Computed values

At the Boltzmann equation in PBEsol level, cubic niobium nickel carbide (Nb$_{3}$Ni$_{3}$C) (Fd$\bar{3}$m) (temperature: 300) shows an average phonon linewidth-to-frequency ratio at room temperature from the Boltzmann transport equation with PBEsol of 1.30 % and an interband tunnelling share of κ$_{lat}$ at room temperature (Boltzmann equation, PBEsol functional) of 11.00 %.